Crystal & Symmetry & Case & Theory & Remark & Result \\
\hline
Zr$_2$GaN & R$\bar{3}$m & - & DFT (PBEsol) & - & elastic stiffness c33 234.6 GPa; elastic stiffness c44 92.53 GPa; Voigt-Reuss-Hill Poisson ratio ν$_{VRH}$ 0.271; aggregate compressional wave velocity V$_P$ 6.135 km s⁻¹; transverse sound velocity v$_t$ of the polycrystalline aggregate 3.440 km s⁻¹; elastic Debye temperature θ$_D$ 455.0 K \\
(110)-oriented Pd$_2$NiAu surface & P4/mmm & d$_{slab}$ = 3.9 Å & r2SCAN meta-GGA & doubtful: the run may have ended in a false, metastable or unconverged electronic or spin state & WF 5.1 eV \\
1T-TaS$_2$ & P$\bar{3}$m1 & point defect $\mathrm{Ti_{Ta}}$, site fraction 1/9 & DFT-LDA & doubtful: it includes the strain energy of another functional's geometry & substitution energy E$_{sub}$ -0.9 eV \\
IrRh4 & R-3m & (10-11) surface, 4.6 Å film & r2SCAN meta-GGA & - & average nearest-neighbor distance 2.534 angstrom; slab thickness d between the centres of the outermost atoms 4.183 angstrom; minimum nearest-neighbour distance 2.485 angstrom \\
Li$_4$La$_3$SbO$_8$ & I4mm & - & HSE06 hybrid DFT & - & computed E$_g$ 1.3 eV \\
(010)-oriented Sc$_2$Fe$_2$CSn$_2$ surface & C2/m & d$_{slab}$ = 8.4 Å & DFT (PBEsol) & - & DOS near E$_F$ (about ±0.2 eV) 0.699 states/eV per atom; spin polarisation near the Fermi level -4.87 %; largest atomic spin magnetic moment 1.407 μ_B \\
Na5InO4 & Pmmn & (010) surface, 15.2 Å film & HISS & - & computed minimum vertical band gap 3.393 eV \\
LaPd4Sn2 & I4/mcm & (101) surface, 8.8 Å film & r2SCAN meta-GGA & - & WF 4.0 eV \\
HfPd5In4 & P4/mmm & (110) surface, 7.0 Å film & DFT (PBEsol) & - & surface energy σ 1.1 J m-2 \\
Sr2NiCu3Si2 & P3m1 & (11-20) surface, 4.1 Å film & HSE03 & - & WF 3.2 eV \\
RuPtP & F-43m & (110) surface, 3.9 Å film & r2SCAN+SOC & - & DOS near E$_F$ (about ±0.2 eV) 1.132 states/eV per atom \\
Ca$_4$Ga$_2$Al & R$\bar{3}$m & - & r2SCAN meta-GGA & - & DOS near E$_F$ (about ±0.2 eV) 0.462 states/eV per atom \\
NbWIrO$_9$ & P3 & neutral point defect $\mathrm{Nb_{i}}$, relative to the pure elements, supercell of 36 atoms & DFT (PBEsol) & - & formation energy E$_f$ -7.9 eV \\
SnAg$_{2}$BeS$_{4}$(100) & #121 & 10.5 Å thick film & HSE06 hybrid DFT & - & electron affinity χ 4.2 eV \\
Ta$_2$VW$_3$ & P4/mmm & - & DFT (PBEsol) & - & elastic stiffness c33 382.7 GPa; elastic stiffness c44 56.98 GPa; Voigt-Reuss-Hill Poisson ratio ν$_{VRH}$ 0.376; aggregate compressional wave velocity V$_P$ 4.583 km s⁻¹; transverse sound velocity v$_t$ of the polycrystalline aggregate 2.046 km s⁻¹; elastic Debye temperature θ$_D$ 274.1 K \\
Ba2LaRuO6 & P-1 & - & vdW-DF-C09 & not the ground state & computed energy gap between occupied and unoccupied states 0.000 eV \\
MgPt$_6$Sn & P4/mmm & neutral point defect $\mathrm{V_{Mg}}$, simulation box of 32 atoms & HSE06 hybrid DFT & - & DOS near E$_F$ (about ±0.4 eV) 0.532 states/eV per atom \\
Sr$_2$CoAuN & P4/mmm & point defect $\mathrm{Fe_{Au}}$, site fraction 1/6 & r2SCAN meta-GGA & doubtful & spin polarisation near the Fermi level 23.57 %; total spin moment per cell 1.339 μ_B; largest atomic spin magnetic moment 3.174 μ_B \\
Sc$_6$Sb$_2$As$_3$Te & C2/m & neutral point defect $\mathrm{V_{Sc}}$ (next to 3 As, 1 Sb and 2 Te), simulation box of 36 atoms & HSE06 hybrid DFT & - & DOS near E$_F$ (about ±0.4 eV) 0.113 states/eV per atom \\
(10$\bar{1}$0)-oriented Ti$_2$Al surface & P$\bar{6}$2m & d$_{slab}$ = 13.0 Å & MEAM (force field) & - & surface energy σ 1.9 J m-2 \\
CdZn3S2Te2 & P-4m2 & - & r2SCAN meta-GGA & - & lattice parameter a 4.149 angstrom; lattice parameter c 11.70 angstrom \\
Janus SnSSe & - & 2D form, thickness of 5 layers & DFT-LDA & - & directionally averaged hole effective mass (harmonic mean) 0.710 m₀ \\
TaNb3Sn2O12 & P1 & - & TASK & - & computed E$_g$ 2.5 eV \\
(0001)-oriented CoNi surface & R$\bar{3}$m & d$_{slab}$ = 8.0 Å & HSE06 hybrid DFT & - & computed E$_g$ 0.0 eV \\